Calculated properties

r2SCAN + SOC gives Cs₂S₇Sb₄ in P2₁/c, monoclinic a r²SCAN energy gap with spin-orbit interaction of 1.79 eV.
r2SCAN+rVV10 gives C₁₀H₁₀O₇ in P-1, triclinic a minimum H–O interatomic distance of 0.98 Å, a minimum C–H interatomic distance of 1.08 Å, a minimum C–O interatomic distance of 1.22 Å and a shortest C–C bond length of 1.39 Å.